First-principles data

Crystal & Symmetry & Case & Method & Remark & Result \\
\hline
(101) surface of α-cristobalite SiO$_{2}$ with a single-silanol density of 4.9 nm⁻² & - & surface O atom (bonded to Si, and to V of the adsorbate; 0.4 Å below the adsorbate-free surface's top heavy atom) beside the adsorbed product of the step O-VCl3* + H2O + H2O → O-VCl2(OH)* + HCl + H2O (earlier: VCl4 binds at O-H and loses Cl as HCl), coverage 0.61 per nm² & PBEsol ΔSCF on r2SCAN+rVV10 geometries & its lab check passed, but had no case like this; the product may have lower forms & core-level O 1s binding energy (from the vacuum level of the adsorbate-free surface, calibrated to one measured line) 537.75 eV; core-level O 1s binding-energy shift (relative to the substrate's own line) -0.19 eV \\
CH$_{2}$CCHNH adsorbed on θ-CuAl$_{2}$(101) (Al/Cu-terminated) & - & - & optB88-vdW//rev-vdW-DF2 & the same calculation in rev-vdW-DF2 missed its lab check & formation energy (against CH4(g), NH3(g) and H2(g)) 2.98 eV \\
Zr & P6$_{3}$/mmc & Pd diffusing by the vacancy mechanism, on Zr's site, paired with a vacancy of Zr & r²SCAN & - & magnetic moment of Pd (in the lowest state) 0.01 μB; relaxation volume (in the lowest state) -22.4 Å³; shortest Pd-Zr distance (in the lowest state) 3.01 Å \\
the gas-phase protolysis Si(OCH3)4 + CH3SH → Si(OCH3)3(SCH3) + CH3OH & - & - & CCSD(T)//ωB97X-D3(BJ) & - & reaction enthalpy at 298 K 59.0 kJ/mol \\
monoclinic HfO$_{2}$ & P2$_{1}$/c & pair made of an Al dopant on a Hf site and a La dopant on a Hf site (AlHf–LaHf), charge -1, spin 1/2, about C1 symmetry, nucleus: O with 3 Hf at 2.05 to 2.12 Å, 4.76 Å from the atom with the most spin & HSE & this charge is never the stable one & net p spin on the atom (in its PAW sphere) 0.015 electrons \\
Si(100)-(2×1), with one H on each dimer atom & - & etch step (*Si)2(*SiH)Si(OH) + OH(g) → Si-O-Si, with the radical bridging the two atoms whose bond has parted (OH• breaking the Si-Si back bond), 1.18 nm² cell & RPBE//r2SCAN+rVV10 & not checked against measurements & reaction energy (from the separated reactants to the product) -1.83 eV \\
amorphous In-Ga-Zn oxide (In:Ga:Zn = 2:1:1) & - & Zn atom (bonded to 4 O; 3.54 Å from the defect) at an O vacancy (charge 0; the missing O was bonded to 3 In and 1 Zn; nearest metals Zn at 1.5 Å, In at 2.1 Å, In at 2.1 Å, In at 2.6 Å and In at 3.5 Å) & r²SCAN & such values missed their lab check; a learned potential made the glass; it may ionize in a larger cell; the sign means little, as η is near 1 & quadrupole coupling C_Q of ⁶⁷Zn -14.8 MHz; field-gradient asymmetry η 0.99 \\
8-formula-unit perovskite CaTiO$_{3}$ supercell with 4 K for Ca and 4 Ta for Ti & - & one quasi-random cell, stress-free & r2SCAN+rVV10 & not checked against measurements; the perovskite cell's tilts and polarity may come from its cation order & energy relative to 0.5 perovskite CaTiO3 + 0.5 perovskite KTaO3 174.2 meV per formula unit \\